According to r²SCAN, a neutral Pd antisite on the Ge site (site 1 of 3) in Ge₄La₂Pd₃Ti in P4̄m2, No. 115 (30-atom cell) has a mean outward shift of the defect site's first shell of neighbours of 0.149 Å and a largest shift of a host atom of 0.159 Å.
At the HSE06 level, a neutral Te antisite on the Sn site (next to 5 S and 1 Te) in Pt₂S₇Sn₂Te in Cm, No. 8 (24-atom cell, from the pure elements) (remark: doubtful: it includes the strain energy of another functional's geometry) shows a formation energy of 2.09 eV.
According to r²SCAN, a neutral missing Mo atom in Al₂CuMo in P4/mmm, No. 123 (32-atom cell) has a density of states within about 0.4 eV of the Fermi level of 0.368 states/eV per atom, a spin polarisation near the Fermi level of 24.03 % and a largest spin moment on one atom of 0.582 μB.
According to HSE06, the (100) surface plane of Ge₂PbSr₂ in Cmmm, No. 65 (4.0 Å film) has a work function of 3.52 eV.
According to PBEsol+D3, Ge substituting for P in GaAlPAs in P3m1 (1 in 9) (remark: doubtful) has a net spin moment of the cell of 0.000 μB and a largest spin moment on one atom of 0.000 μB.
According to HSE06, the (100) surface plane of HgTe₃Zn₂ in I4̄m2, No. 119 (4.4 Å film) has a computed band gap of 2.43 eV.
According to MACE-MPA-0 (machine-learned potential), Sb substituting for Mg (4-fold site) in Mg2TiO4 in P4122 (1 in 8) has a substitution energy of 5.42 eV.
According to optB88-vdW, a neutral missing Pd atom (11-fold site) in Ag₂Ni₃Pd₃Sn₄ in P2/m, No. 10 (24-atom cell) has a density of states within about 0.4 eV of the Fermi level of 0.413 states/eV per atom.
At the r²SCAN level, In substituting for Al in Sr3TiAl2O9 in P-3m1 (1 in 6) shows a density of states within about 0.4 eV of the Fermi level of 0.592 states/eV per atom.
At the GFN1-xTB (tight binding) level, a Hf atom occupying a Mo lattice site in molybdenite (MoS₂) in P6₃/mmc, No. 194 (12.5% Hf) (remark: doubtful: it relaxed to a cell whose proportions differ from the given one's by over 8%) shows a computed widest gap near the Fermi level of 0.333 eV and a computed gap between filled and empty levels of 0.026 eV.
According to r²SCAN, a Gd atom occupying a Nb lattice site in Cr3Si-type Nb₃Pt (1 in 24) has a substitution energy of 0.96 eV.
At the r2SCAN+rVV10 level, MoSe₈VW₂ in P2, No. 3 shows a volume of 21.4 Å³ per atom.